First-principles data

| Formula | Case | Functional | Remark | Bond length C-H (q = 0) [Å] | C-H stretch harmonic vibrational frequency in the 0 charge state [1/cm] | Anharmonic ν̃(C–H) stretch, charge state 0 [1/cm] | Harmonic C–deuterium stretch wavenumber, q = 0 [1/cm] | Anharmonic C-D stretching frequency, charge state 0 [1/cm] |
|---|---|---|---|---|---|---|---|---|
| Si(001)/SiO2 interface, model 3 | Si dangling bond (backed by three Si, a centre of the Pb family) with added CH3 near the interface, 0.9 Å into the Si from interface 1 | r2SCAN meta-GGA | one site in one model; its depth differs with its charge; this method missed its lab check | 1.092 | 3073 | 2954 | 2256 | 2192 |